Simulation summary

| compound | symmetry | method | mean atomic volume [A^3/atom] |
|---|---|---|---|
| Ga3BAs4 | R3m | GGA-PBEsol | 21 |